DFT results

zirconium titanate (space group I4₁md), (110) surface plane, 7.1 Å thick film
functional: HSEsol
remark: doubtful: it includes the strain energy of another functional's geometry
specific surface energy: 1.14 J/m2

V₂CrMn (space group Fm3̄m), (110) surface plane, 8.1 Å thick film
functional: DFT (PBEsol)
work function: 4.85 eV

Gd2S3-type Y2O3 (space group Pnma), (001) surface, 12.8 Å film
functional: r2SCAN+rVV10
ionization potential: 4.20 eV

Na5H4F (space group R-3m)
functional: r2SCAN meta-GGA
a-axis lattice constant: 3.355 Å
length of lattice vector c: 41.09 Å

Ti3MoSi4 (space group Cmc21)
functional: DFT-LDA
electronic density of states near the Fermi level (within about 0.4 eV): 0.603 states/eV per atom

VZnGa₂, (100) slab, t ≈ 9 Å, outermost V atoms replaced with Ti
functional: DFT (PBEsol)
avg. NN distance rNN: 2.590 Å
thickness d from the bottommost to the topmost atom: 7.521 Å
first-neighbor distance from a substitutional site to the film's host atoms: 2.620 Å

In₅P₂As₃ (space group C2), (100) surface plane, 9.5 Å thick film
functional: PET-MAD-S 1.6 (machine-learned potential)
specific surface energy: 0.92 J/m2

TaMnIr₂ (space group P4/mmm), Hf on the Ta site (HfTa), 1 out of 8
functional: r2SCAN meta-GGA
electronic density of states near the Fermi level (within about 0.4 eV): 0.702 states/eV per atom
DOS spin polarization near EF: -20.89 %
net μ_spin per cell: 20.33 μ_B
highest spin moment of any atom: 3.073 μ_B